Simulation summary

## Ta₂WMn (space group #51)
HSE06 results
formation energy per atom: 0.21 eV atom⁻¹

## Ba₂HgAsP (space group #36)
MACE-MPA-0 (machine-learned potential) results
formation energy per atom: -0.83 eV atom⁻¹

## TiPd₂In (space group #194)
PET-OMat-S (machine-learned potential) results
formation energy per atom: -0.50 eV atom⁻¹

## Sc₂TeSe (space group #187)
WC results
remark: doubtful: it includes the strain energy of another functional's geometry
formation energy per atom: -1.46 eV atom⁻¹